Calculated properties

| Crystal | Symmetry | Theory | Formation energy [eV atom⁻¹] |
|---|---|---|---|
| Zr₅TaN₅H₂ | R3m, no. 160 | r²SCAN | -1.50 |